Q: What does r2SCAN ΔSCF on r2SCAN+rVV10 geometries give for an N atom (in C6H18N3Ti; bonded to 2 C and Ti; one of 2 alike) of the adsorbed product of the step Ti(NMe2)4 → Ti(NMe2)3* + NMe2* on O(2×1)/Mo(110) with threefold-hollow adsorption at θ_O = 0.5 (areal coverage of 0.89 per square nanometer) (remark: its lab check passed, but had no case like this; the product may have lower forms)?
A: The nitrogen 1s electron binding energy below the Fermi level after calibration against a single experimental peak is 397.82 eV.

Q: What does DD-r2SCAN give for the (Hf_In + V_Ga) complex in InGaZnO4 (P2/m) (cation-ordered structure, lowest-energy configuration for each charge state) (remark: the supercell may bias an open shell's anisotropy; not checked against measurements)?
A: The lowest of the three principal elastic dipole components, charge -1, Fermi level pinned to the VBM (positive = lattice dilation) is -1.1 eV, the intermediate principal value of the elastic dipole tensor (positive = expansive) for charge state -1, Fermi level at the VBM is 4.4 eV and the highest principal component of the elastic dipole tensor, P_max (charge state -1, Fermi level at the valence band maximum, positive for expansion of the host) is 9.0 eV.

Task: estimate the transition-state theory on RPBE with rev-vdW-DF2's prefactor result for an isolated Mn adatom on clean β-Mo2N(001) (remark: the same calculation in r2SCAN+rVV10 missed its lab check on barriers).
Answer: site-to-site jump frequency per path along the easiest direction at 25 °C 52000 s⁻¹, site-to-site jump frequency per path along the easiest direction at 100 °C 1.9e+06 s⁻¹, site-to-site jump frequency per path along the easiest direction at 250 °C 1.2e+08 s⁻¹ and site-to-site jump frequency per path along the easiest direction at 400 °C 1.1e+09 s⁻¹

Task: estimate the transition-state theory on rev-vdW-DF2//r2SCAN+rVV10 result for the reaction Si3H8(g) + H* → SiH3* + Si2H6(g) (exchange with a surface group; the molecule's Si atom gives one of its own H atoms to the leaving group, and takes the surface's) at a surface Si atom on H-terminated Si(110) (surface cell area 1.25 nm²) (remark: not checked against measurements).
Answer: log10 of the rate constant in s⁻¹ from the adsorbed state at 800 °C 4.5 and log10 of the rate constant in s⁻¹ from the adsorbed state at 1000 °C 5.7

Q: What does HSE06 (relaxed in HSE06) give for the N_O defect in a-In-Ga-O (In/Ga = 2/1) (O site with d(O–Ga) = 1.83 Å and d(O–In) = 2.03, 2.11 Å in the defect-free cell) (remark: a learned potential made the glass; not checked against measurements, and a related check on crystals missed; one site in one model)?
A: The effective electron correlation energy (U) is 0.04 eV.

Q: What does RPBE give for a 4-atom W cluster on bare TiC(100) (lowest form found, unreacted with the surface) (remark: the same calculation in r2SCAN+rVV10 missed its lab check; rests on an intact structure that is metastable against reacting with the surface)?
A: The E_detach (one atom to an isolated adatom) is 2.67 eV.

Q: What does RPBE give for Ti substituting for Si at the coincidence interface of C54 TiSi2(001) with bcc Ta(110) (one antisite atom per 1.18 nm², matched at 6:15 surface cells, rotated by 10.7°, Ta strained by 1.6% and 0.2%, with a the shortest axis and c the longest) (remark: the same calculation in r2SCAN missed its lab check; an idealized interface, with no sites tried inside the Ta; the conductor would break within itself first)?
A: The Rice–Wang change in W_sep per antisite atom for the antisite on the Ta-side fracture surface (negative if embrittling) is 2.77 eV.

Task: estimate the harmonic transition-state theory on RPBE//rev-vdW-DF2 result for the abstraction of one CH3CH(CH2)CH3 ligand from Al(CH3CH(CH2)CH3)3Cl* by Ir(CO)3* to yield Al(CH3CH(CH2)CH3)2Cl* and Ir(CH3CH(CH2)CH3)(CO)3* on Al/Ir-terminated IrAl(110) (remark: an adsorbate has partly split; the barrier may be far too high, as the path may not begin at the reactant's lowest pose; the path may not begin at the reactant's pose).
Answer: log10(k_rev/s⁻¹) at 300 °C, per site at unit coverages -7.2

Task: estimate the r2SCAN result for interstitial H in 4H-SiC (P63mc) (4H polytype, charge -1, atom: C with 4 Si at 1.86 to 1.90 Å, 2.2 Å from the defect).
Answer: ground-state Bader charge of C -2.73 e and Bader charge difference Δq of C (defective minus pristine crystal) 0.00 e

Task: estimate the HISS result for oxygen vacancy near the a-Al2O3/a-InGaZnO4 interface (1.6 Å deep in the a-InGaZnO4 layer measured from interface 2, bonded to 2 In and 2 Zn) (remark: one site in one model; shallow levels aren't counted; includes a wider rearrangement of the stack; a lower structure may be missing).
Answer: stable charge state at the a-InGaZnO4 VBM 2 e and q at EF = E_CBM of amorphous InGaZnO4 0.00 e

Q: What does r2SCAN+rVV10//rev-vdW-DF2 give for the reaction H2* → 2 H* on Rh(111) precovered with 11.9 O per nm² (1.01 nm² cell) (remark: the same calculation in rev-vdW-DF2 missed its lab check on clean surfaces' barriers; the slab's lower magnetic state isn't used)?
A: The intrinsic activation energy of the surface step, from the adsorbed reactant is 0.16 eV, the activation energy of the reverse reaction from the separately adsorbed products is 0.35 eV, the apparent activation barrier, referenced to the gas-phase reactant is -0.14 eV and the transition-state destabilisation relative to the clean surface, both energies referenced to the gas (positive = less stable) is 0.50 eV.

Task: estimate the rev-vdW-DF2//r2SCAN+rVV10 result for the reaction Ge2H6(g) → GeH3* + GeH3* (dissociative adsorption) at the two atoms of one dimer (bare Ge and bare Ge) on H-terminated Ge(001)-(2×1) except at the reaction site (surface cell area 2.56 nm²) (remark: r2SCAN+rVV10 missed its lab check on barriers).
Answer: barrier height referenced to the adsorbed state 0.92 eV, apparent barrier referenced to separated reactants 0.44 eV and energetic span of the reaction path (largest rise from any state to a later one) 0.92 eV

Q: What does CCSD(T)//ωB97X-D3(BJ) (ωB97X-V for some structures) give for the gas-phase reaction MoOF4 + cyclo[NHSiH2NHSiH2] → MoO(cyclo[NSiH2NHSiH2])F3 + HF (second reactant: a molecular model of a silazane ring of two Si; surface modeled: silicon nitride) (remark: not checked against measurements; the saddle lies below the separated products; a structure keeps a stray imaginary mode; its basis overbinds saddles with such heavy atoms, so the barrier is probably too low)?
A: The enthalpy of activation at 298 K (singlet pathway, from separated reactants) is 4.0 kJ/mol.

Task: estimate the r2SCAN+rVV10 result for a RuAl/HfO2/RuAl capacitor (polar Pca2_1 (001) film, (110) electrodes, short-circuited) (t = 8 cation planes, RuAl (CsCl type) strained to film, abrupt, single-domain, P relative to Fm-3m fluorite, planes numbered along +P) (remark: not checked against measurements).
Answer: average Bader charge of the cations in cation plane 7 2.65 e and average Bader charge of the cations in cation plane 8 2.34 e

Task: estimate the r2SCAN+rVV10 on rev-vdW-DF2 geometries result for an ordered monolayer of the phosphonic acid C6H7O3P (R-PO(OH)2 → RPO3H* + ½ H2, R = phenyl) on pristine (100) facet of Cu (surface density 4.51 molecules per nm², 2 in each cell) (remark: not checked against measurements).
Answer: energy change per molecule on reaction of the gas with the uncoated surface (negative if energy is released) -2.34 eV and substrate workfunction (WF) before SAM deposition 4.65 eV

Task: estimate the transition-state theory on r2SCAN+rVV10 result for the etch step (*Ge)2(*GeH)Si(OH) + HCl(g) → (*Ge)2(*GeH)SiCl + H2O(g) (HCl replacing OH) on Si0.5Ge0.5(100) fully covered by OH–Si–Ge–H dimers, with the adsorbates on alternating sides of the row (at the silicon atom that originally has one 1.66 Å Si-O bond and 2.39, 2.39 and 2.46 Å Si-Ge bonds, losing the 1.66 Å bond, 1.22 nm² per cell) (remark: this method missed its lab check on barriers; one random arrangement of the alloy).
Answer: log₁₀[r(1 Torr, 25 °C)/s⁻¹] for reaction from the gas phase (r per free site) -5.2, log₁₀[r(1 Torr, 250 °C)/s⁻¹] for reaction from the gas phase (r per free site) -1.9, log₁₀[r(1 Torr, 600 °C)/s⁻¹] for reaction from the gas phase (r per free site) -0.2, log10 of the rate constant in s⁻¹ for reaction from the adsorbed state at 25 °C -2.3, log10 of the rate constant in s⁻¹ for reaction from the adsorbed state at 250 °C 4.0 and log10 of the rate constant in s⁻¹ for reaction from the adsorbed state at 600 °C 7.3